Computed values

crystal  symmetry  theory  result
rhombohedral BaMg$_{2}$Cd$_{6}$  No. 166  r2SCAN  magnetic moment 0.00 Bohr magnetons per atom
orthorhombic Cs$_{2}$Pt$_{3}$S$_{4}$  No. 69  HSE06  computed lowest direct bandgap 2.80 eV
α-PbCl2-type MnF$_{2}$  -  spin-polarised G₀W₀@HSE06 (with PBE+U's spin-orbit coupling added)  conduction-band-edge exchange splitting ΔE$_{ex}$ (G₀W₀/HSE06 + SOC) 0.00 eV; E$_{g}$ (HSE06+G0W0+SOC) 7.64 eV; energy of the lowest unoccupied d state above the CBM (G0W0 on HSE06, with SOC) 2.26 eV
monoclinic Pb$_{2}$CrVO$_{6}$  No. 11  r²SCAN+U  atomic volume 13.9 Å3/atom